First-principles data

HfSnS₄ (space group P2/m), using the SnPtS₄ cell parameters by HSE (remark: doubtful) → calculated lowest direct bandgap 1.333 eV
In₃Al₅As₃Sb₅ (space group R3m) by r2SCAN0+SOC → calculated lowest direct bandgap 1.019 eV
LuHI₂ (space group P6₃/mmc), uniaxial strain ∥ [112̄0]: +1.6% by HLE17 → calculated lowest direct bandgap 4.339 eV
Ag₂PdF₃Br (space group Amm2) by DFT-LDA → calculated lowest direct bandgap 0.518 eV
HgN₃ (space group P2₁/c) by rev-vdW-DF2 → calculated lowest direct bandgap 2.307 eV
Sc₃CuSiS₇ (space group P6₃) by GGA-PBEsol → calculated lowest direct bandgap 1.565 eV
SrB2S4 (space group R-3), +3% biaxial strain in the (0001) plane, other dimensions held by DSH → calculated lowest direct bandgap 4.984 eV
FeBr₃ (space group R3̄), under an applied pressure of 1 GPa by LDA+U → calculated lowest direct bandgap 1.421 eV
MnPtO₃ (space group R3̄) by HSE → calculated lowest direct bandgap 2.817 eV, largest on-site spin moment 4.523 μ_B
Sn2BO3Br (space group P321), on the lattice of Pb2BO3Br by HSE → calculated lowest direct bandgap 3.709 eV, G_H 12.24 GPa, Young's modulus (Voigt–Reuss–Hill average) 31.64 GPa, c11 63.10 GPa, c12 35.17 GPa, c13 7.19 GPa
CaPbTl₂Se₂I₂ (space group R3m) by PBE0 → calculated lowest direct bandgap 2.544 eV
La₂SnBr₂ (space group R3̄m), (0001) in-plane biaxial strain of -2% by HSE06+D3 → calculated lowest direct bandgap 0.659 eV, E(ε) − E(0) 6.250 meV atom⁻¹, mean in-plane stress σ_∥ (positive = tensile) -1.377 GPa
W₃CrO₁₂ (space group Cm) by HSE (remark: doubtful: the cells may differ in a second way, such as a distortion that only some of them made, so their differences needn't come from the stated change) → calculated lowest direct bandgap 2.303 eV
C₇H₇BrN₂S (space group P1̄), under an applied pressure of 2 GPa by HSE06+D3 → calculated lowest direct bandgap 4.312 eV
Sc2AlInSe6 (space group Cm) by rev-vdW-DF2 → calculated lowest direct bandgap 1.090 eV
Li2SrNb2O7 (space group I4/mmm), -1% biaxial strain in the (001) plane by r²SCAN → calculated lowest direct bandgap 2.494 eV
AlB₄N₅ (space group I4̄m2), (100) in-plane biaxial strain of -1% by RS-DDH → calculated lowest direct bandgap 5.639 eV
C₇H₃ClN₂O₂ (space group P1̄), under an applied pressure of 4.5 GPa by HLE17 → calculated lowest direct bandgap 2.404 eV
In₂Cu₂Hf₂Se₅S (space group Pm), uniaxial strain ∥ [100]: -1.5% by r²SCAN → calculated lowest direct bandgap 0.592 eV
Hf₂SnS₅Se (space group P3m1), (0001) in-plane biaxial strain of +1.5% by r2SCANh → calculated lowest direct bandgap 2.371 eV
C₉H₉ClN₂O₂ (space group P1̄) by rVV10 → calculated lowest direct bandgap 2.422 eV
pyrochlore Bi₂Sn₂O₇ (space group Fd3̄m) by HLE16 → calculated lowest direct bandgap 3.872 eV
K2NiF4-type Ba₂ZrO₄, uniaxial strain ∥ [001]: +2% by r²SCAN → calculated lowest direct bandgap 3.846 eV
Cu2ZnSiSe4 (space group Pmn21), at 2 GPa by HSE12 → calculated lowest direct bandgap 2.184 eV, median of the energy distribution of optical transitions 6.597 eV [observed: Cu2ZnSiSe4 (wurtz-stannite, Pmn21) at ambient pressure: smallest direct gap = 2.35 eV (300 K)]